Calculated properties

wurtzite ZnO (P63mc), Mo on Zn's site, charge +2, spin 1, about C3v symmetry, nucleus: Mo with 5 O at 1.91 to 2.19 Å, part of the defect and with the most spin | HSE (remark: not checked against measurements) | ⁹⁵Mo quadrupolar coupling constant CQ: 6.69 MHz | quadrupolar asymmetry parameter ηQ: 0.00
Ge-I, substitutional molybdenum impurity, at the measured lattice, charge 0, spin 1, about Td symmetry, nucleus: Mo with 4 Ge at 2.48 to 2.49 Å, part of the defect and with the most spin | PBEsol on HSE06 geometries (remark: not checked against measurements) | ⁹⁵Mo quadrupolar coupling constant CQ: 0.00 MHz
rutile TiO2 (P42/mnm, no. 136), molybdenum substitutional on titanium, charge -1, spin 3/2, about D2h symmetry, nucleus: Mo with 6 O at 2.05 to 2.06 Å, part of the defect and with the most spin | r²SCAN on HSE06 geometries (remark: not checked against measurements) | ⁹⁵Mo quadrupolar coupling constant CQ: -2.04 MHz
α-Al2O3, molybdenum substitutional on aluminum, charge +1, spin 1, about C1 symmetry, nucleus: Mo with 6 O at 1.94 to 2.05 Å, part of the defect and with the most spin | DD-PBE0 on HSE06 geometries (remark: not checked against measurements) | ⁹⁵Mo quadrupolar coupling constant CQ: -9.09 MHz